compound	space group	method	result
Sr-Ir-Au compound Sr6IrAu2	Pnnm	r2SCAN	resistivity × MFP, worst axis 51.5 ×10⁻¹⁶ Ω m²
Sr3Zn9Al2	Immm	r2SCAN	resistivity × MFP, worst axis 29.7 ×10⁻¹⁶ Ω m²
Pd-In-Sn compound PdIn2Sn2	I41/amd	r2SCAN	resistivity × MFP, worst axis 18.5 ×10⁻¹⁶ Ω m²
Sr-La-Ga compound SrLa2Ga6	P6/mmm	r2SCAN	resistivity × MFP, worst axis 26.5 ×10⁻¹⁶ Ω m²
yttrium cobalt phosphide Y2Co3P4	P-4m2	r2SCAN	resistivity × MFP, worst axis 22.1 ×10⁻¹⁶ Ω m²; degree of spin polarization of the current 10 %
Sc-Ag-In compound ScAg3In	Cmcm	r2SCAN	resistivity × MFP, worst axis 46.6 ×10⁻¹⁶ Ω m²
Sr3In2Sn4	C2/m	r2SCAN	resistivity × MFP, worst axis 292 ×10⁻¹⁶ Ω m²
Zr-Mo-Ir compound Zr6MoIr5	Cmmm	r2SCAN	resistivity × MFP, worst axis 13.6 ×10⁻¹⁶ Ω m²
Pd-Zn compound Pd4Zn	R-3m	r2SCAN	resistivity × MFP, worst axis 17.0 ×10⁻¹⁶ Ω m²
La-Rh-Cu-Ga compound La2Rh3CuGa4	P-4m2	r2SCAN	resistivity × MFP, worst axis 31.5 ×10⁻¹⁶ Ω m²
tantalum nickel boride Ta2Ni3B2	Cmmm	r2SCAN	resistivity × MFP, worst axis 44.4 ×10⁻¹⁶ Ω m²
Sc-Rh-Ir compound Sc4RhIr	C2/c	r2SCAN	resistivity × MFP, worst axis 32.5 ×10⁻¹⁶ Ω m²; degree of spin polarization of the current 6 %
lithium zirconium selenide LiZrSe2	P-3m1	r2SCAN	resistivity × MFP, worst axis 92.2 ×10⁻¹⁶ Ω m²
yttrium magnesium iridium silicide Y2MgIr4Si3	P-4m2	r2SCAN	resistivity × MFP, worst axis 17.1 ×10⁻¹⁶ Ω m²
La2GeSi	Pmc21	r2SCAN	resistivity × MFP, worst axis 38.3 ×10⁻¹⁶ Ω m²
Ti-Pt-Cu compound TiPt14Cu	P4/mmm	r2SCAN	resistivity × MFP, worst axis 9.34 ×10⁻¹⁶ Ω m²
lanthanum yttrium ruthenium silicide LaYRu2Si4	Pm	r2SCAN	resistivity × MFP, worst axis 29.0 ×10⁻¹⁶ Ω m²
Pd-Pt-Bi compound Pd15PtBi4	P4/mmm	r2SCAN	resistivity × MFP, worst axis 57.1 ×10⁻¹⁶ Ω m²
RbAg2IrCl8	P-1	r²SCAN+rVV10	resistivity × MFP, worst axis 213 ×10⁻¹⁶ Ω m²; degree of spin polarization of the current -97 %
Ca-Pd-Cu-Ga compound Ca2PdCu3Ga4	P-4m2	r2SCAN	resistivity × MFP, worst axis 24.8 ×10⁻¹⁶ Ω m²
Ag-Zn-Ga compound Ag7Zn2Ga2	Imm2	r2SCAN	resistivity × MFP, worst axis 14.2 ×10⁻¹⁶ Ω m²
silver gold antimonide Ag2Au2Sb	P4/mbm	r2SCAN	resistivity × MFP, worst axis 13.1 ×10⁻¹⁶ Ω m²
Ba-Ca-Ga compound BaCaGa	I4mm	r2SCAN	resistivity × MFP, worst axis 74.0 ×10⁻¹⁶ Ω m²
strontium gold silicide Sr3Au4Si4	Immm	r2SCAN	resistivity × MFP, worst axis 27.2 ×10⁻¹⁶ Ω m²